Computed values

| crystal | space group | case | theory | remark | result |
|---|---|---|---|---|---|
| F-substituted rutile SnO2(110) (initially bare, 4.7 O/nm² replaced, 2 F per O) | - | in-plane supercell area: 1.29 nm2 | r2SCAN+rVV10 | sensitive to the slab's thickness | number of broken back bonds in the cell 0 |
| gaseous AlMe2(CH2SiMe3) | - | name: dimethyl(trimethylsilylmethyl)aluminium | binary-encounter-Bethe (BEB) theory on G0W0 levels//ωB97X-D3(BJ) | not checked against measurements | total electron-impact ionization cross section at 10 eV 0.105 Å²; total electron-impact ionization cross section at 12 eV 1.09 Å²; total electron-impact ionization cross section at 15 eV 3.96 Å²; total electron-impact ionization cross section at 20 eV 10.5 Å²; total electron-impact ionization cross section at 30 eV 19.2 Å²; total electron-impact ionization cross section at 50 eV 25.4 Å² |
| aqueous cleavage of the Si-O bond of Si(OH)2-O in the ring Si(OH)2O(SiH2O)4 (a cluster model of SiO2) by two HF | - | associative reaction path, 1 M etchant as a preformed complex, 3 added explicit waters | ωB97M-V/SMD//B3LYP-D4 | this method missed its lab check | Gibbs energy of the reactant complex relative to the separated reactants (25 °C) 28.4 kJ/mol; Gibbs energy of the first transition state relative to the separated reactants (Si-F forms and 2 H transfers, 25 °C) 50.5 kJ/mol; Gibbs energy of the first intermediate relative to the separated reactants (adduct, 25 °C) 39.2 kJ/mol; Gibbs energy of the second transition state relative to the separated reactants (H transfer, 25 °C) 42.6 kJ/mol; Gibbs energy of the second intermediate relative to the separated reactants (adduct, 25 °C) 37.8 kJ/mol; Gibbs energy of the product complex relative to the separated reactants (25 °C) 14.3 kJ/mol |
| orthorhombic IrSi | Pnma, no. 62 | Co diffusion via vacancies, Si sublattice, paired with V_Si, lattice parameters b < a < c | RPBE on r2SCAN geometries | not checked against measurements | solute-vacancy binding energy (positive if they attract) 0.29 eV |
| an O vacancy near the interface of orthorhombic HfO2(100) on amorphous SiO2 | - | 5.0 Å into the amorphous SiO2 from interface 1, total charge 0, reaction: Si-Si + H2 → Si-H + H-Si | HSE06 + transition-state theory with a kT/h prefactor | one path at one site in one model; may include a change elsewhere in the stack; not checked against measurements | log10 of the zero-point-corrected forward rate per second (at 125 °C) -14.6; log10 of the zero-point-corrected forward rate per second (at 400 °C) -3.2; log10 of the zero-point-corrected reverse rate per second (at 125 °C) -21.4; log10 of the zero-point-corrected reverse rate per second (at 400 °C) -7.1 |
| heavily doped InSb (F-43m) with 3.12% substitution of Sb by Bi ([Bi] = 4.5×10²⁰ cm⁻³) | - | ordered neutral dopants, r2SCAN+rVV10 lattice parameters of the pristine host, spin-orbit coupling neglected | TASK on r2SCAN geometries | the same calculation in HSE06 missed its lab check | theoretical change in the band gap on doping (between the host-like band edges) -0.047 eV |
| α-Al2O3 | R-3c, no. 167 | (Mg_Al–Zr_Al) defect complex, charge state -1, total spin 1/2, approximate point group C1 | r2SCAN on HSE06 geometries | - | net spin on all the Al atoms 0.03 electrons; net spin on all the Mg atoms 0.00 electrons; net spin on all the O atoms 0.27 electrons; net spin on all the Zr atoms 0.70 electrons |
| amorphous Ga-Zn oxide (Ga:Zn = 5:1) | - | Ga atom (bonded to 4 O; 2.12 Å from the defect) at an O vacancy (charge +2; the missing O was bonded to 3 Ga; nearest metals Ga at 2.1 Å, Ga at 2.6 Å, Ga at 2.7 Å, Ga at 2.9 Å and Ga at 3.8 Å) | r2SCAN | not checked against measurements; a learned potential made the glass; includes a lasting rearrangement of the glass; without the cell's charged background, about 0.2 eV higher per unit of positive charge; with the core hole its sign may differ | initial-state Ga 1s binding-energy shift (relative to its element's mean in the defect-free film) 0.63 eV; initial-state Ga 1s binding-energy shift (relative to the same atom without the defect) 0.41 eV |
| clean (100)-oriented MgO surface | - | C atom (in C5H7O2; bonded to 3 H and C; one of 2 alike) of reacted acetylacetone (enol) (split into C5H7O2 (on Mg) and H (on O)), 0.71 nm⁻² coverage | r2SCAN ΔSCF on r2SCAN+rVV10 geometries | not checked against measurements; other products may be lower | core-level C 1s binding-energy shift (relative to C bonded to 3 H and C in gaseous Hacac, a mean over 2 such atoms) -1.52 eV; initial-state part of the C 1s shift (relative to C bonded to 3 H and C in gaseous Hacac, a mean over 2 such atoms) -0.62 eV; final-state (screening) part of the C 1s shift (relative to C bonded to 3 H and C in gaseous Hacac, a mean over 2 such atoms) -0.90 eV |
| a Ga dangling bond (backed by three N) with added OH near the interface of SiO2 on the polar faces of GaN | - | 0.6 Å into the GaN from interface 1, the Ga face, (0001), of GaN against SiO2 | HSE06 | one site in one model; shallow levels aren't counted; a lower structure may be missing; the passivant also bonds to other atoms | stable charge across the gap of GaN 0.00 e |
| gaseous ZnEt(vinyl) | - | name: ethyl(vinyl)zinc | G0W0@ωB97X-D3(BJ)//ωB97X-D3(BJ) | - | binding energy of occupied level 1 (counted from the highest, with levels of like energy grouped) 9.3 eV |
| splitting of surface-bound MoOBr into surface-bound MoBr and one oxygen adatom on the molybdenum/silicon-terminated (110) face of tetragonal MoSi2 | - | - | optB88-vdW//rev-vdW-DF2 | the same calculation in rev-vdW-DF2 missed its lab check; the saddle has no imaginary mode on a rigid slab | activation barrier from the adsorbed reactant 1.19 eV |
| reaction Ni(CH2CHCH2)(Cp)* → Ni(Cp)* + CH2CHCH2* on Ni-terminated δ-Ni2Si(100) (axes b < a < c) precovered with 13.4 Si per nm² | - | periodic surface cell of 1.05 square nanometres | optB88-vdW//rev-vdW-DF2 | the same calculation in rev-vdW-DF2 missed its lab check on clean surfaces' barriers; the surface itself rearranges | activation barrier from the adsorbed reactant 0.10 eV; energy of the transition state relative to the gas-phase reactant -2.23 eV |
| heavily doped InP (F-43m) with 1.56% substitution of In by Hg ([Hg] = 3.1×10²⁰ cm⁻³) | - | ordered neutral dopants, r2SCAN+rVV10 lattice parameters of the pristine host, spin-orbit coupling neglected | r2SCAN | the same calculation in HSE06 missed its lab check | theoretical change in the band gap (undoped host with as many holes in jellium) 0.006 eV; rise of the absorption edge (undoped host with as many holes in jellium) 0.219 eV; optical effective mass (undoped host with as many holes in jellium) 0.497 m_e; unscreened plasma energy (undoped host with as many holes in jellium) 0.922 eV |
| reaction AlCpI2* → AlI2* + (Cp)* on Al-terminated NiAl(100) | - | - | harmonic transition-state theory on r2SCAN+rVV10//rev-vdW-DF2 | the same calculation in rev-vdW-DF2 missed its lab check on barriers | log10 of the reaction probability per collision from the gas (300 °C) 0.0 |
| bare Si(100), with buckled dimers (p(2×2)) | - | surface Si atom (bonded to 3 Si, and to Cl of the adsorbate; 0.5 Å below the adsorbate-free surface's top heavy atom) beside intact adsorbed MoO2Cl2, coverage 0.85 per nm² | PBEsol ΔSCF on r2SCAN+rVV10 geometries | its lab check passed, but had no case like this; at best metastable, as a reacted form is lower | core-level Si 2p3/2 binding energy (from the vacuum level of the adsorbate-free surface, calibrated to one measured line) 105.12 eV; core-level Si 2p3/2 binding-energy shift (relative to the substrate's own line) 0.78 eV |
| amorphous oxide with a metal composition of In:Ga:Zn = 5:1:6 | - | O atom (bonded to 1 In and 2 Zn; 3.46 Å from the defect) at an O vacancy with one H 2.5 Å away (charge -1; as H on metal; the missing O was bonded to 3 In; the metals nearest to the vacant site are In at 1.9 Å, In at 2.2 Å, In at 2.4 Å, In at 2.5 Å and Ga at 3.6 Å) | HSE06 on r2SCAN geometries | such values missed their lab check; a learned potential made the glass; it may ionize in a larger cell; metals trap two of the electrons, and in HSE06 such forms are almost never as stable as charge +1; includes a lasting rearrangement of the glass; the sign means little, as η is near 1 | quadrupole coupling C_Q of ¹⁷O -3.42 MHz |
| Ge–Ge bond cleavage by water in the Ge cluster model GeH2(GeH3)-GeH3 in the aqueous phase | - | microsolvated by 2 additional waters, in pure water, direct adduct-free channel | ωB97M-V/SMD//B3LYP-D4 | this method missed its lab check; in ωB97M-V/SMD it lies below a neighboring minimum, so is no barrier from that side | Gibbs energy of the second transition state relative to the separated reactants (2 H transfers, 25 °C) 166.8 kJ/mol |
| ligand redistribution WH(O)Cl3(g) + SiH4(g) → WH2(O)Cl2(g) + SiH3Cl(g) | - | - | CCSD(T)//ωB97X-D3(BJ) (ωB97X-V for some structures) | not checked against measurements; part of the path wasn't followed, so the barrier may be higher; its basis overbinds saddles with such heavy atoms, so the barrier is probably too low | activation enthalpy at 298 K (from separated reactants, singlet path) 65.5 kJ/mol |
| zinc-blende ZnS | - | C_i center, atoms exchanged with reservoirs of the pure elements | rev-vdW-DF2 with HSE06 band edges | a lower state may be missing; not checked against measurements | formation energy with Fermi level in mid gap 5.46 eV; most stable charge with Fermi level in mid gap 0.00 e |
| monoclinic BiSbTe3 | P2/m, no. 10 | B_i center, chemically ordered alloy | r2SCAN+rVV10 with HSE06 band edges | a charge may not be stable; a lower state may be missing; a further charge may be stable; this method missed its lab check | highest stable charge 3 e |
| CH3CH/Rh(100) adsorption system | - | - | rev-vdW-DF2 | - | net Bader charge on the adsorbate -0.24 e; work function change on adsorption (one adsorbate per 1.16 nm²) -0.37 eV; highest harmonic wavenumber of the adsorbate 3007 cm-1 |
| polar orthorhombic (Pca21) HfO2 with Al on 3.12% of the cation sites and P on 3.12% of the cation sites | - | stress-free, one quasi-random Hf30AlPO64 cell | r2SCAN+rVV10 | not checked against measurements; a more distorted form of the stress-free polar phase is lower | mean optical permittivity 4.62 |
| (0001)-oriented wurtzite-phase ZnO, surface-hydroxylated to 5.6 bridging OH groups/nm² | - | C atom (bonded to 3 H and N; one of 2 alike) of intact adsorbed HNMe2, 0.92 nm⁻² coverage | r2SCAN ΔSCF on r2SCAN+rVV10 geometries | not checked against measurements; the slab has an unscreened polarization field; a bond of the surface opens | core-level C 1s binding-energy shift (relative to C bonded to 3 H and N in gaseous HNMe2) -1.63 eV; initial-state part of the C 1s shift (relative to C bonded to 3 H and N in gaseous HNMe2) 0.00 eV; final-state (screening) part of the C 1s shift (relative to C bonded to 3 H and N in gaseous HNMe2) -1.63 eV |
| amorphous InGaZnO4 (cooled at 270 K/ps) | - | O atom (of a hydroxyl; neighbours Zn at 2.06 Å (which has 4 O), In at 2.11 Å (5 O), Zn at 2.26 Å (5 O); H at 0.978 Å; 0.98 Å from the defect) at interstitial H (charge +1; as a hydroxyl; nearest metals Zn at 2.2 Å, Ga at 2.4 Å, Zn at 2.6 Å, Zn at 2.7 Å and In at 2.7 Å), 1 eV broadening, energy scale calibrated to ZnO's measured peak | LAK with a full core hole on r2SCAN geometries | such values missed their lab check; a learned potential made the glass | onset of the O K-edge absorption (where the cross-section reaches 0.25 Mb) 533.08 eV; centroid of the O K-edge absorption (over 528 to 548 eV) 539.37 eV; peak energy of the O K-edge absorption (1st of 2 peaks) 537.7 eV; peak energy of the O K-edge absorption (2nd of 2 peaks) 542.1 eV |
| rs-Al0.67Sc0.33N doped with 2.08 cation% Hf and 2.08 anion% C | - | stress-free, Al31Sc16HfCN47 SQS supercell, one configuration | HSE06 on r2SCAN+rVV10 geometries | this method missed its lab check | theoretical band gap (counting any defect levels) 2.1 eV |
| cubic AlRu | Pm-3m, no. 221 | interstitial O paired with Mn substituting for Al, CsCl structure type, 108-site supercell model, r = 1.95 Å, zero common host neighbors, O next to 1 Al | RPBE on rescaled r2SCAN geometries | not checked against measurements; the lone Mn would take another site where the host is poor in Ru | binding energy (positive if they attract) -0.374 eV |
| amorphous oxide with a metal composition of In:Ga:Zn = 2:1:3 | - | O atom (bonded to 2 In and 1 Zn at 1.92 to 2.09 Å), non-defective cell, melt-quench realization 3 | LAK on r2SCAN geometries | such values missed their lab check; a learned potential made the glass | quadrupole coupling C_Q of ¹⁷O 4.52 MHz |
| the gas-phase ligand exchange Pt(CH2CHCH2)2 + Ga(CH3)3 → Pt(CH2CHCH2)(CH3) + Ga(CH2CHCH2)(CH3)2 | - | - | r2SCAN-D4//ωB97X-D3(BJ) | not checked against measurements; the saddle lies below the separated products; a lower saddle may exist | activation enthalpy at 298 K (from separated reactants, singlet path) 32.7 kJ/mol |
| diffusion of the interstitial B along the Σ5 (310)[001] symmetric tilt grain boundary in θ-CuAl2 | - | - | RPBE | not checked against measurements; a path might leave an antisite behind; some host atoms leave their sites in the lowest form | migration barrier (along [1-30]) 1.37 eV; migration barrier in the easiest direction minus the bulk's 0.28 eV; migration barrier in the easiest direction minus the bulk's, plus the segregation energy 0.02 eV |
| Si-N bond breaking by aqueous NH4⁺/HF2⁻ etchant in the Si nitride model cluster Si(NH2)2(OH)-N(SiH3)2 | - | associative reaction path, 1 M etchant as a preformed complex, 3 added explicit waters | ωB97M-V/C-PCM//B3LYP-D4 | this method missed its lab check | Gibbs energy of the third intermediate relative to the separated reactants (adduct, 25 °C) -56.9 kJ/mol; Gibbs energy of the fourth transition state relative to the separated reactants (H transfer, 25 °C) 2.2 kJ/mol; Gibbs energy of the fourth intermediate relative to the separated reactants (adduct, 25 °C) -7.0 kJ/mol; Gibbs energy of the fifth transition state relative to the separated reactants (H transfer, 25 °C) 26.4 kJ/mol; Gibbs energy of the fifth intermediate relative to the separated reactants (adduct, 25 °C) 2.1 kJ/mol; Gibbs energy of the sixth transition state relative to the separated reactants (Si-N breaks, 25 °C) 12.8 kJ/mol |
| Bi-substituted BaZrO3 perovskite (2 Bi replacing Ba, 1 Ba vacancy, 8-f.u. cell) | - | lowest-energy configuration found, zero stress, space group P4mm, pseudocubic axes with a ≤ b ≤ c | LDA | the same calculation in r2SCAN+rVV10 missed its lab check | soft-mode frequency along a 102 cm-1; soft-mode frequency along b 102 cm-1; soft-mode frequency along c 229 cm-1; soft-mode share of the ionic permittivity along a 0.11; soft-mode share of the ionic permittivity along b 0.11; soft-mode share of the ionic permittivity along c 0.23 |